Formula & Symmetry & Case & Theory & Result \\
\hline
BaAgAlH6 & F-43m & - & GGA-PBEsol & volume 12.5 Å³/atom \\
Bi5Se8 & F-43m & (001) surface, 11.9 Å thin film & HISS & density of states within about 0.2 eV of the Fermi level 0.345 states/eV per atom \\